At the DFT (r2SCAN) level, a neutral S vacancy defect (next to 3 Mg and 1 Zn) in Mg2HgZn2S5 [Cm] (30-site supercell, all Δμ = 0 relative to the elemental phases) (remark: doubtful: it includes the strain energy of another functional's geometry) shows a defect formation energy of 4.25 eV.
At the DFT (r2SCAN) level, a neutral P antisite on the Al site (site 5 of 5) in GaAl5P3As3 [Pmm2] (24-site supercell, all Δμ = 0 relative to the elemental phases) shows a defect formation energy of 3.19 eV.
According to hybrid DFT (HSE06), a Si dopant on an Al site in Sc2VAlO6 [R3] (substituted fraction x = 1/4) (remark: doubtful: the run may have ended in a false, metastable or unconverged electronic or spin state) has a substitution energy of 2.28 eV.
At the DFT (PBEsol) level, a Sb dopant on a Te site in Na3TeH [P6_3/mmc] (substituted fraction x = 1/6) shows a substitution energy of 2.31 eV.
At the hybrid DFT (HSE06) level, RuIr3 [P4/mmm] shows a density of states within about 0.2 eV of the Fermi level of 0.717 states/eV per atom and a mean Fermi velocity of 7.808 10⁵ m/s.
At the optB88-vdW level, Ti2Mo2SeTe7 [P3m1] shows a density of states within about 0.4 eV of the Fermi level of 0.393 states/eV per atom.
According to DFT (r2SCAN), RuCo2CuAl4 [P4/mmm] has a density of states within about 0.4 eV of the Fermi level of 0.319 states/eV per atom.
According to DFT (PBEsol), ZrCuGaSe3 [Cmcm] has an energy of formation of -0.79 eV per atom.
According to DFT (r2SCAN), SnGe2C3Si2 [P1] has a bulk modulus of 144 GPa.
At the DFT (r2SCAN) level, the (100) facet of KCaAs [P4/nmm] (5.1 Å slab) shows an ionization potential of 2.51 eV.
At the hybrid DFT (HSE06) level, neutral H at an interstitial site in W3CrCN3 [P3m1] (32-atom supercell) shows a density of states within about 0.4 eV of the Fermi level of 0.420 states/eV per atom.
At the r2SCAN+rVV10 level, RuGaF6 [R-3] shows a calculated widest gap near the Fermi level of 1.023 eV and a calculated gap between filled and empty levels of 0.863 eV.